At the DFT-PBEsol level, InScO3 (C2/m) (remark: without LO-TO splitting) shows a highest optical phonon frequency at Γ of 649 1/cm.
According to PBE+D3(BJ), AlGaNAs (P-6m2) has a cell volume per atom of 19.9 Å³ per atom.
At the DFT-PBEsol level, BaNi2AsSb (I4mm) shows a cell volume per atom of 20.9 Å³ per atom.
At the DFT-PBE level, rock-salt GaN (Fm-3m) shows a ρ of 7.127 g cm⁻³, a mean distance to the closest neighbouring atom of 2.137 Å, an a of 4.273 Å and a minimum pair distance r_min around Ga sites of 2.137 Å. In experiments on GaN (P63mc), the density is 6.1 g/cm³ (298 K).